Calculated properties

We ran HSE on a vacancy of As in zinc-blende GaAs [F-43m] (charge 0, spin 1/2, about Cs symmetry, nucleus: As with 4 Ga at 2.44 to 2.48 Å, 2.48 Å from the atom with the most spin, mean of 2 alike) (remark: this charge is never the stable one; the sign means little, as η is near 1) and found that its quadrupole coupling eQVzz/h of ⁷⁵As is 21.3 MHz and its field-gradient asymmetry η is 0.90.

When substitutional F on the O site in amorphous In-Ga-O (In:Ga = 1:2) (at an O site originally bonded to Ga at 1.93 Å, Ga at 1.95 Å, Ga at 1.97 Å, In at 2.15 Å) is calculated with HISS (remark: a learned potential made the glass; not checked against measurements; one site in one model; may include the glass's own relaxation; the ion has left its site, so it's more like an interstitial near a neutral vacancy), the transition level below conduction band (+1/-1) is -0.27 eV.

When a free-standing (110) film of 8 cation layers cut from monoclinic (P21/c) Hf0.5Zr0.5O2 (Hf and Zr in alternate planes, at +3% biaxial strain, bare) is calculated with r²SCAN+rVV10 (remark: not checked against measurements), the mean bond length in cation layer 1 (counted from the surface, mean of both faces) is 2.086 Å, the mean bond length in cation layer 2 (counted from the surface, mean of both faces) is 2.141 Å, the mean bond length in cation layer 3 (counted from the surface, mean of both faces) is 2.137 Å and the mean bond length in cation layer 4 (counted from the surface, mean of both faces) is 2.147 Å.

When the third transition state in the aqueous cleavage of the Si-N bond of Si(NH2)2F-NHSiH3 (a cluster model of silicon nitride) by acid hydrolysis with H3O⁺ (3 further explicit waters, etchant at 1 mol/L, associative path; at this point: 2 H transfers) is calculated with B3LYP-D4/C-PCM, the Si-N distance (bond to the leaving group) is 1.726 Å and the magnitude of the imaginary frequency is 630 cm-1.

We ran DD-PBE0 on HSE06 geometries on substitutional In in Si (charge 0, spin 1/2, about Cs symmetry, nucleus: Si with 4 Si at 2.35 to 2.36 Å, 3.71 Å from the atom with the most spin, mean of 2 alike) (remark: the cell is far too small for this state; the isotropic part lacks core polarization) and found that its isotropic ²⁹Si hyperfine coupling a is -4.58 MHz and its axial ²⁹Si hyperfine coupling b (A∥ = a + 2b) is -3.74 MHz.

We ran ωB97M(2)//PBE0-D3(BJ) on the gas-phase reaction Pd(dmap)2 + H2O → Pd(OH)(dmap) + Hdmap (dmap: 1-dimethylamino-2-propoxo) (remark: not checked against measurements) and found that its reaction enthalpy at 298 K is 186.7 kJ/mol.

When a Co atom (in C6H5CoO; bonded to 6 C, and to 2 Ir of the surface) of reacted CoCp(CO)2 (split into C6H5CoO (on Ir) and CO (on Ir)) on Ir(111) surface with a 1/4 ML (2×2) oxygen overlayer in fcc hollow sites (coverage 0.98 per nm²) is calculated with PBEsol ΔSCF on r²SCAN+rVV10 geometries (remark: its lab check passed, but had no case like this; its calibration, in a metal, may not carry over; other products may be lower; less sure for a transition metal in a compound), the core-level Co 2p3/2 binding energy (from the Fermi level, calibrated to one measured line) is 778.88 eV.

We ran PBEsol ΔSCF on r²SCAN geometries on Al on Ga's site next to Zn on Ga's site in InGaZnO4 [P2/m] (Ga and Zn ordered in rows, charge -1, atom: Al with 5 O at 1.78 to 1.95 Å, part of the defect) (remark: such values missed their lab check, which had only other elements) and found that its core-level Al 2p binding-energy shift (relative to Al on Ga's site at charge 0) is -0.55 eV.